First-principles data

Within r2SCAN+D3(BJ), Hg2AsI2 (space group P-1) (at 4 GPa) is found to have a volume of 29 Å³/atom.